Q: What does LDA give for CsCl-type LaTl(110) (space group Pm-3m) (13.9-Å-thick slab)?
A: The density of states within about 0.2 eV of the Fermi level is 1.072 states/eV per atom.

Q: What does HSE06 give for a slab cut parallel to the (110) plane of Fe2PdTi3 (approximately 8 Å thick, indexed in the unit cell of the ordered structure)?
A: The computed band gap is 0.00 eV.